Calculated properties

Rb2HfF6 (space group P-3m1), (0001) surface, ending in Rb over 3 F; DFT (r2SCAN); azimuthally averaged tensile surface stress: 0.0 N/m
(100) La5RuSn2 surface (space group No. 55), La termination above La and Sn; DFT (r2SCAN); azimuthally averaged tensile surface stress: 0.8 N/m
(101) GaMnSn surface (space group No. 139), half a plane of Mn termination above Sn; DFT (r2SCAN); azimuthally averaged tensile surface stress: 1.2 N/m
IrPdB (space group Fdd2), (210) surface, ending in Ir2B2 over Pd; DFT (r2SCAN); azimuthally averaged tensile surface stress: 1.4 N/m
(10-11) ReB2-type tungsten diboride surface (space group No. 194), B termination above B and W; DFT (r2SCAN); azimuthally averaged tensile surface stress: 3.9 N/m
(110) B3Pt4 surface (space group No. 15), B termination above Pt and Pt; DFT (r2SCAN); azimuthally averaged tensile surface stress: 2.7 N/m
Heusler Pd2HfAl (space group Fm-3m), (110) surface, ending in Pd2HfAl over Pd2HfAl; DFT (r2SCAN); azimuthally averaged tensile surface stress: 3.6 N/m
(13-40) thallium(I) arsenate surface (space group No. 173), half a plane of Tl2O2 termination above 2 Tl, AsO3, half a plane of Tl2O2 and 2 Tl; DFT (r2SCAN); azimuthally averaged tensile surface stress: 0.1 N/m
(130) GeS2Sc4 surface (space group No. 63), ScGe termination above 2 Sc; DFT (r2SCAN); azimuthally averaged tensile surface stress: 1.3 N/m
(112) ordered Sr0.8Ca0.2Te surface (space group No. 139), half a plane of CaTe termination above SrTe; r2SCAN+rVV10; azimuthally averaged tensile surface stress: 0.5 N/m
(100) lead sesquioxide surface (space group No. 14), Pb termination above O and O; DFT (r2SCAN); azimuthally averaged tensile surface stress: 1.5 N/m
(110) half-Heusler MgPdSb surface, MgPdSb termination above MgPdSb; DFT (r2SCAN); azimuthally averaged tensile surface stress: 0.5 N/m
(110) Bi2La5O12 surface (space group No. 12), half a plane of LaO2 termination above 2 O; DFT (r2SCAN); azimuthally averaged tensile surface stress: 0.4 N/m
(110) RhV surface (space group No. 65), Rh termination above V; DFT (r2SCAN); azimuthally averaged tensile surface stress: 0.7 N/m
(101) Ir2Si2Tb surface (space group No. 139), half a plane of Tb termination above Ir; DFT (r2SCAN); azimuthally averaged tensile surface stress: 0.6 N/m
(10-14) CHf2N surface (space group No. 166), CHf2N termination above CHf2N; DFT (r2SCAN); azimuthally averaged tensile surface stress: 3.4 N/m